Crystal & System & Functional & Remark & Domain-wall binding energy of the defect (positive = bound) [eV] & Magnitude of the defect energy difference between the two domains [eV] \\
\hline
Yb substituting for Al at the 180° domain wall on (10$\bar{1}$0) in wurtzite AlN & zigzag-type IDB*, defect charge state 0, defect coverage of one per 185 Å² of wall & r²SCAN+rVV10 & not checked against measurements & 0.059 & 0.000 \\